Computed values

Calculations on MnAl6 [Cmcm] (+0.75% biaxial strain in the (001) plane) with DFT-PBEsol yield a DOS within ~0.4 eV of E_F of 0.342 states/eV per atom. With vdW-DF-cx, we obtain for Co9TiTa2 [P-3m1] (-1.2% uniaxial strain parallel to [0001]) a DOS within ~0.4 eV of E_F of 1.213 states/eV per atom.